## CsCl in P63/mmc
DFT (PBE) results
energy relative to the CsCl type structure: -10.15 meV/atom